Calculated properties

We ran r2SCAN+rVV10 on RhPd5 (space group P-3m1) (remark: 60% if the elements aren't told apart) and found that its relative area of the most exposed facet family in the Wulff construction is 41 %.
When Fe8Ga (space group R-3) is calculated with r2SCAN (remark: 34% if the elements aren't told apart), the relative area of the most exposed facet family in the Wulff construction is 18 %.
We ran r2SCAN on Ta3W6Mo (space group P21/m) (remark: 76% if the elements aren't told apart) and found that its relative area of the most exposed facet family in the Wulff construction is 26 %.
We ran r2SCAN on Ni6Pt5 (space group P1) (remark: 74% if the elements aren't told apart) and found that its relative area of the most exposed facet family in the Wulff construction is 20 %.
When HfZr2N (space group C2221) is calculated with r2SCAN (remark: 59% if the elements aren't told apart), the relative area of the most exposed facet family in the Wulff construction is 40 %.
When Th4Si3S (space group I4/mmm) is calculated with r2SCAN+rVV10 (remark: 92% if the elements aren't told apart), the relative area of the most exposed facet family in the Wulff construction is 64 %.
When Zr3Tc2Al (space group P4/mmm) is calculated with r2SCAN (remark: 40% if the elements aren't told apart), the relative area of the most exposed facet family in the Wulff construction is 22 %.
When Zr2NiP (space group P21/m) is calculated with r2SCAN (remark: 66% if the elements aren't told apart), the relative area of the most exposed facet family in the Wulff construction is 35.9 %.
When Si2Se (space group P2/c) is calculated with r2SCAN, the relative area of the most exposed facet family in the Wulff construction is 86 %, the particle flatness (Wulff model) is 10.26, the elongation of the Wulff shape is 1.367 and the particle sphericity from the Wulff construction is 0.40.
We ran r2SCAN+rVV10 on HgZnSn2As4 (space group I-4) (remark: 39% if the elements aren't told apart) and found that its relative area of the most exposed facet family in the Wulff construction is 28 %.
We ran r2SCAN on YRh3In2 (space group P-3m1) (remark: 94% if the elements aren't told apart) and found that its relative area of the most exposed facet family in the Wulff construction is 49 %.
When Ta5Co (space group C2/m) is calculated with r2SCAN (remark: 62% if the elements aren't told apart), the relative area of the most exposed facet family in the Wulff construction is 20 %.
We ran r2SCAN on Li5Ni2CuN3 (space group Amm2) (remark: 86% if the elements aren't told apart) and found that its relative area of the most exposed facet family in the Wulff construction is 58 %.
We ran r2SCAN on Fe8Co (space group R-3) (remark: 30% if the elements aren't told apart) and found that its relative area of the most exposed facet family in the Wulff construction is 18 %.
When Ca2Zn3Ga5 (space group Ibam) is calculated with r2SCAN+rVV10 (remark: 50% if the elements aren't told apart), the relative area of the most exposed facet family in the Wulff construction is 26 %.
When Hf3MoCu2 (space group Cmmm) is calculated with r2SCAN (remark: 57% if the elements aren't told apart), the relative area of the most exposed facet family in the Wulff construction is 32 %.